DFT results

compound; symmetry; functional; wavelength (dip in reflectance) [nm]; reflectance (dip in reflectance) [%]
orthorhombic YMg4Ir; #51; DFT (r2SCAN); 450; 50
tetragonal LaNiIrSn2; #129; DFT (r2SCAN); 430; 40
Ba2ZnAl4Ge3; P-4m2; DFT (r2SCAN); 450; 54
tetragonal MgIr2Sn; #123; DFT (r2SCAN); 470; 40
hexagonal Sc3PdAl3Sn2; #189; DFT (r2SCAN); 450; 44
monoclinic K2TlSeS; #11; r2SCAN+rVV10; 530; 14
rhombohedral SrMgNiGa; #160; DFT (r2SCAN); 400; 26
rhombohedral BaMgPd2; #166; DFT (r2SCAN); 510; 40
cubic Ti6PdPt; #200; DFT (r2SCAN); 410; 41
tetragonal BaCaLa2Ni; #123; DFT (r2SCAN); 720; 56
tetragonal La2InGa4Al3; #115; DFT (r2SCAN); 520; 61
orthorhombic Rb2CdGaSb2; #72; r2SCAN+rVV10; 530; 40
cubic PtAlGe; #216; DFT (r2SCAN); 440; 36
Sc5HfN6; C2/m; DFT (r2SCAN); 750; 1
LaMgAu4Al2; R-3m; DFT (r2SCAN); 450; 54
Ti2WFe; P4/mmm; DFT (r2SCAN); 470; 51
L21 PrCu2In; -; DFT (r2SCAN); 400; 43
Mg2PtAg; Fm-3m; DFT (r2SCAN); 520; 56
cubic Sr3Rh4Sn4; #217; DFT (r2SCAN); 390; 36
cubic Fe7Ir; #229; DFT (r2SCAN); 390; 46
tetragonal NbRh2Pt6; #136; DFT (r2SCAN); 570; 64
tetragonal Zr3Co2Pd; #123; DFT (r2SCAN); 450; 41
tetragonal BaAg2Au2; #139; DFT (r2SCAN); 650; 49
orthorhombic TiPdCu2; #59; DFT (r2SCAN); 430; 48
Sr2CuAl2; Immm; DFT (r2SCAN); 600; 53
tetragonal HfCuSiAs; #129; DFT (r2SCAN); 650; 44
cubic Pd2AuBi; #225; DFT (r2SCAN); 740; 48
tetragonal PtHg2; #123; DFT (r2SCAN); 400; 35
cubic RhInSn; #216; DFT (r2SCAN); 630; 40
cubic Li2AuBi; #216; DFT (r2SCAN); 560; 38
tetragonal cobalt(II) selenide; #129; r2SCAN+rVV10; 500; 33
tetragonal SrLaAu2; #123; DFT (r2SCAN); 420; 13